SiC (P3m1)
functional: GGA-PBE
isotropic shear modulus μ (Hill approximation): 186.1 GPa
Young's modulus (Voigt–Reuss–Hill average): 432.3 GPa
elastic modulus C11: 491.3 GPa
elastic modulus C12: 98.35 GPa
elastic modulus C13: 50.57 GPa
observed: SiC (phase not stated): Young's modulus 450 GPa (bulk form); SiC (α, P63mc): shear modulus 200 GPa